With r²SCAN, we obtain for scheelite-type ScVO4 (I41/a) (remark: doubtful) a hole conductivity effective mass (directional harmonic mean) of 1.837 m0.